Calculated properties

With DFT-LDA, we obtain for C4H6N2Te3 (space group P2_1/c) an electron band mass of 2.56 mₑ.